DFT results

Cd substituting for Ag (next to 5 Ag and 5 Sc) in Sc2AuAg3 (space group P4mm) (1 in 12) was studied in MACE-MPA-0 (machine-learned potential), where its ΔE_sub equals 0.19 eV.